DFT results

Formula & Symmetry & Theory & Average Pb-site bond length (6 nearest neighbors) [Å] \\
\hline
PbGe$_3$O$_8$ & C2/m & r2SCAN & 2.124 \\
PbSnSb2O8 & C2/m & r2SCAN & 2.499 \\
HgPbZn2Te4 & C2/m & r2SCAN & 3.176 \\
SnPb$_5$S$_2$Se$_4$ & C2/m & r2SCAN & 3.049 \\
PbBiTe$_3$ & P2$_1$/m & r²SCAN+rVV10 & 3.221 \\
PbPtO4 & P2/m, #10 & PBEsol & 2.200 \\